formula  case  functional  remark  result
amorphous indium gallium zinc oxide with an atomic ratio of In:Ga:Zn = 1:3:6  Zn atom (bonded to 4 O; 3.93 Å from the defect) at interstitial H (charge -1; as H on metal; nearest metals Zn at 1.6 Å, Zn at 1.7 Å, Zn at 2.8 Å, Zn at 2.8 Å and Ga at 2.9 Å)  HSE06 on r2SCAN geometries  such values missed their lab check; a learned potential made the glass; usually not the lowest form at this charge; includes a lasting rearrangement of the glass  zinc-67 quadrupolar coupling C_Q 23.7 MHz
α-quartz SiO₂(10-10) with 7.6 × 10¹⁴ vicinal silanols cm⁻²  etch step (*O)2SiF2 + HF(g) + NH3(g) → (*O)SiF3 + *OH + NH3(g) (HF breaking the Si-O back bond, with NH3 as the proton's relay; once the site has reacted with 1 HF), 1.31 nm² slab model  rev-vdW-DF2//r2SCAN+rVV10  not checked against measurements; a better way to the gas may need less  desorption energy E_des of the volatile product 0.61 eV